Computed values

Task: estimate the r²SCAN result for BaTiO3 (C2/c).
Answer: effective electron mass at 2° to the c direction 3.2 m0 and m_e* along b 39 m0
In experiments on BaTiO3 (P4mm), the electron mass is 6.5 m_e (n-type).